DFT results

With vdW-DF2, we obtain for Mo substituting for Ta in Ta2O5 in Cmmm (1 in 8) a M_tot per cell of 1 μ_B and a largest atomic spin magnetic moment of 0.718 μ_B. With DFT-PBEsol, we obtain for a neutral Yb vacancy in NaYbS2 in R-3m (28-atom cell) (remark: doubtful; 4f moments left out) a M_tot per cell of 2.465 μ_B and a largest atomic spin magnetic moment of 0.192 μ_B. With DFT-PBEsol, we obtain for a Nd substitutional on La (Nd_La) in D03 Mg3La (site fraction 1/8) a M_tot per cell of 3.956 μ_B and a largest atomic spin magnetic moment of 3.265 μ_B. Calculations on a Zn substitutional on Ga (Zn_Ga) (site 2 of 3) in ordered In0.5Ga1.5O3 in R3, rhombohedral (16.7% Zn doping) with DFT-PBEsol (remark: doubtful) yield a M_tot per cell of 1 μ_B. With DFT (LDA), we obtain for a N substitutional on O (N_O) (site 3 of 3) in HfSn3O8 in C2/m, monoclinic (site fraction 1/16) a M_tot per cell of 1 μ_B and a largest atomic spin magnetic moment of 0.652 μ_B. With DFT (LDA), we obtain for a Se substitutional on Cl (Se_Cl) (next to 1 Mg and 2 Zn) in a sheet of Mg2ZnCl6 (site fraction 1/18) a M_tot per cell of 1 μ_B and a largest atomic spin magnetic moment of 0.701 μ_B. With DFT-r2SCAN, we obtain for a neutral vacancy on the In sublattice (V_In) in ordered Sc0.5In0.5N in P3m1, trigonal (biaxial ε∥ = -2% on (0001), 36 atoms/cell) a M_tot per cell of 3 μ_B and a largest atomic spin magnetic moment of 0.600 μ_B. With DFT-PBEsol, we obtain for neutral Li at an interstitial site (Li_i) in GeSi2O6 in C2, monoclinic (36-atom simulation cell) a M_tot per cell of 0.926 μ_B and a largest atomic spin magnetic moment of 0.104 μ_B. With DFT-PBE, we obtain for a C substitutional on N (C_N) (next to 3 Hf) in Hf3Ge3N8 in R3, rhombohedral (6.25% C doping) (remark: doubtful) a M_tot per cell of 0.998 μ_B and a largest atomic spin magnetic moment of 0.255 μ_B. Calculations on a La substitutional on Hf (La_Hf) in MgHfTiO5 in C2/m, monoclinic (site fraction 1/6) with DFT-PBEsol yield a M_tot per cell of 1 μ_B and a largest atomic spin magnetic moment of 0.400 μ_B. Calculations on a N substitutional on O (N_O) in ZrO2 in P4_2/nmc, tetragonal (site fraction 1/16) with DFT-r2SCAN yield a M_tot per cell of 1 μ_B and a largest atomic spin magnetic moment of 0.545 μ_B. With PBE+D3(BJ), we obtain for a Sn substitutional on Al (Sn_Al) in ordered Al0.5In1.5S3 in R3, rhombohedral (site fraction 1/4) (remark: doubtful: the moment doesn't fit the electron count, so bands are partly filled on this k-mesh) a M_tot per cell of 0.682 μ_B and a largest atomic spin magnetic moment of 0.147 μ_B. With PBE+D4, we obtain for a neutral vacancy on the Na sublattice (V_Na) (site 1 of 4) in Na6Cl5I in Cmmm, orthorhombic (24-atom simulation cell) a M_tot per cell of 1 μ_B and a largest atomic spin magnetic moment of 0.355 μ_B. Calculations on a neutral vacancy on the Ga sublattice (V_Ga) in ordered In0.5Ga0.5N in R3m, rhombohedral (28-atom simulation cell) with DFT-PBEsol yield a M_tot per cell of 2.922 μ_B and a largest atomic spin magnetic moment of 0.436 μ_B. With r2SCAN+D3(BJ), we obtain for a P substitutional on Se (P_Se) (next to 3 Ga) in ordered In0.25Ga0.75Te0.5Se0.5 in P3m1, trigonal (site fraction 1/8) (remark: doubtful) a M_tot per cell of 0.223 μ_B and a largest atomic spin magnetic moment of 0.036 μ_B. Calculations on a neutral vacancy on the F sublattice (V_F) in KRbAgAlF6 in F-43m, cubic (40-atom simulation cell) with DFT-PBE yield a M_tot per cell of 1 μ_B and a largest atomic spin magnetic moment of 0.678 μ_B. With mBJ, we obtain for a N substitutional on O (N_O) in α-quartz SiO2 in P3_221, trigonal (site fraction 1/18) a M_tot per cell of 1 μ_B and a largest atomic spin magnetic moment of 0.608 μ_B. Calculations on a Ti substitutional on Nb (Ti_Nb) in N-phase NaNbO3 (site fraction 1/8) with rev-vdW-DF2+U (remark: doubtful) yield a M_tot per cell of 0.333 μ_B and a largest atomic spin magnetic moment of 0.031 μ_B. Calculations on a neutral vacancy on the Zn sublattice (V_Zn) in B1 ZnO (54-atom simulation cell) with DFT-r2SCAN (remark: doubtful) yield a M_tot per cell of 2 μ_B. With DFT (LDA), we obtain for substitutional Bi (Bi_S) in S in P3_121, trigonal (site fraction 1/27) a M_tot per cell of 1 μ_B and a largest atomic spin magnetic moment of 0.451 μ_B. Calculations on a neutral vacancy on the Mo sublattice (V_Mo) (next to 6 Se) in MoSeS in P-3m1, trigonal (36-atom simulation cell) with DFT (LDA) (remark: doubtful) yield a M_tot per cell of 0.272 μ_B and a largest atomic spin magnetic moment of 0.045 μ_B. With DFT-PBEsol, we obtain for Ga substituting for Si (site 2 of 2) in HfSiC2 in P3m1 (1 in 8) (remark: doubtful: the moment doesn't fit the electron count, so bands are partly filled on this k-mesh) a M_tot per cell of 0.504 μ_B and a largest atomic spin magnetic moment of 0.087 μ_B. Calculations on Ga substituting for Zn in Cd3ZnSe2Te2 in P3m1 (1 in 4) with DFT-PBE (remark: doubtful: the moment doesn't fit the electron count, so bands are partly filled on this k-mesh) yield a M_tot per cell of 0.667 μ_B and a largest atomic spin magnetic moment of 0.122 μ_B. Calculations on a Pb substitutional on Cu (Pb_Cu) in K5CuSb2 in R-3m, rhombohedral (with 25% lead and +1.2% equibiaxial strain parallel to (0001) in the ordered crystal's frame) with DFT-PBEsol yield a M_tot per cell of 1 μ_B and a largest atomic spin magnetic moment of 0.142 μ_B. With DFT-PBEsol, we obtain for a neutral vacancy on the Si sublattice (V_Si) (site 1 of 2) in ordered Si0.5Sn0.25Ge0.25O2 in Cmm2, orthorhombic (24-atom simulation cell) (remark: doubtful: the moment doesn't fit the electron count, so bands are partly filled on this k-mesh) a M_tot per cell of 2.294 μ_B and a largest atomic spin magnetic moment of 0.532 μ_B. Calculations on a N substitutional on O (N_O) (next to 2 Al, 1 Ga and 1 Zn) in ordered ZnGa0.5Al1.5O4 in R-3m, rhombohedral (site fraction 1/16) with DFT (LDA) yield a M_tot per cell of 1 μ_B and a largest atomic spin magnetic moment of 0.607 μ_B. Calculations on a Zr substitutional on Sb (Zr_Sb) in TaSbO5 in Pm, monoclinic (site fraction 1/4) with DFT-PBE (remark: doubtful) yield a M_tot per cell of 0.305 μ_B and a largest atomic spin magnetic moment of 0.029 μ_B. With DFT-PBEsol, we obtain for a neutral vacancy on the Li sublattice (V_Li) (site 2 of 2) in ordered LiTa0.5Nb0.5O3 in R3, rhombohedral (40-atom simulation cell) a M_tot per cell of 0.999 μ_B and a largest atomic spin magnetic moment of 0.082 μ_B. With DFT-PBEsol, we obtain for a neutral vacancy on the La sublattice (V_La) in hexagonal La2O2S (30-atom simulation cell) (remark: doubtful: the moment doesn't fit the electron count, so bands are partly filled on this k-mesh) a M_tot per cell of 2.579 μ_B and a largest atomic spin magnetic moment of 0.316 μ_B. With DFT-PBEsol, we obtain for B substituting for Si in beta-Si3N4 in P63/m (1 in 12) (remark: doubtful) a M_tot per cell of 0.373 μ_B and a largest atomic spin magnetic moment of 0.124 μ_B. With DFT-PBE, we obtain for a Fe substitutional on Co (Fe_Co) in NbCoPb in Imm2, orthorhombic (biaxial ε∥ = +3% on (110), 25% Fe) a M_tot per cell of 1 μ_B and a largest atomic spin magnetic moment of 1.277 μ_B. Calculations on a neutral vacancy on the Si sublattice (V_Si) (site 2 of 3) in ordered SnGe0.5Si1.5N4 in Pm, monoclinic (28-atom simulation cell) with DFT-PBE (remark: doubtful: the moment doesn't fit the electron count, so bands are partly filled on this k-mesh) yield a M_tot per cell of 1.83 μ_B and a largest atomic spin magnetic moment of 0.531 μ_B.